Calculated properties

According to optB88-vdW//rev-vdW-DF2, O-precovered Mo(321) (10.8 O per nm²) with adsorbed Mo(CO)6 (surface cell area 1.67 nm²) (remark: the same calculation in rev-vdW-DF2 missed its lab check on clean surfaces; an adsorbed state may be short-lived) has an adsorption energy (negative if bound) of -0.68 eV.
At the r2SCAN+rVV10//rev-vdW-DF2 level, I adatom on the Ru(0001) surface with an initial I areal density of 4.9 nm⁻² (surface cell area 1.02 nm²) (remark: the same calculation in rev-vdW-DF2 missed its lab check on clean surfaces) shows an adsorption energy (negative if bound) of -2.74 eV and a change in adsorption energy from the clean surface (positive if weaker) of 1.16 eV.
According to RPBE//rev-vdW-DF2, atomic F adsorbed on Al-terminated γ-TiAl(110) precovered with 21.2 F per nm² (surface cell area 1.37 nm²) (remark: the same calculation in rev-vdW-DF2 missed its lab check on clean surfaces; the surface itself rearranges; an adsorbed state may be short-lived; the layer has a lower arrangement that the search missed; may include a further rebuilding of the surface; the layer is metastable) has an adsorption energy (negative if bound) of -5.80 eV.
According to rev-vdW-DF2, O-precovered Rh(211) (7.5 O per nm²) with adsorbed CO2 (surface cell area 1.07 nm²) (remark: this method missed its lab check on clean surfaces) has an adsorption energy (negative if bound) of -0.29 eV.